Calculated properties

Crystal & Case & Method & Remark & Result \\
\hline
free-standing (101) slab of polar orthorhombic (Pca21) Hf0.5Zr0.5O2 with 4 cation layers & polar c axis, alternating Hf/Zr planes, 1 × (F⁻ added to the positive face, O → F on the negative face) per 37 Å² surface cell & r²SCAN on r²SCAN+rVV10 geometries & not checked against measurements & surface energy per unit area (mean of both faces, relative to the crystal and free HF and H2O at 0 K) 1.02 J/m^2; energy with respect to the bulk monoclinic (P21/c) phase and isolated HF and H2O molecules at 0 K 643.4 meV per cation; bulk energy of the parent phase with respect to monoclinic P21/c bulk 54.6 meV per cation; reaction energy per pair of surface charges added to the bare film, consuming HF and releasing H2O (negative = favorable) -3.722 eV; ΔE_vac (P+ surface minus P− surface) -0.94 eV \\
free-standing (100) slab of polar orthorhombic (Pca21) HfO2 with 2 cation layers & polar axis [001], H2O-covered surfaces (2 H2O/25 Å² each) & PBEsol on r²SCAN+rVV10 geometries & the same calculation in r2SCAN+rVV10 missed its lab check & surface energy per unit area (mean of both faces, relative to the crystal and free H2O at 0 K) -0.18 J/m^2 \\
a free-standing (010) film of 6 cation layers cut from monoclinic (P21/c) ZrO2 & with 2 × (O added as a peroxide) on each face per 27 Å² cell & LDA on r²SCAN+rVV10 geometries & not checked against measurements & surface energy per unit area (mean of both faces, relative to the crystal and free O2 at 0 K) 1.05 J/m^2; E − E_ref (ref.: bulk monoclinic P21/c with isolated O2 at 0 K) 293.2 meV per cation; ΔE_rxn for bare film + O2 → surface peroxide, per O added (negative if exothermic) -0.442 eV; absolute electrostatic potential energy difference between the vacuum regions on either side of the slab 0.01 eV \\